{"compound": "trigonal PbRhRuO6", "space_group": "P312", "system": "at 8 GPa", "method": "r²SCAN", "lattice parameter along the a axis [Å]": 5.101, "c-axis length [Å]": 4.560, "D_calc [g/cm3]": 8.197, "mean distance to the closest neighbouring atom [Å]": 1.973, "Rh-site bond length averaged over the 6 nearest neighbours [Å]": 1.976}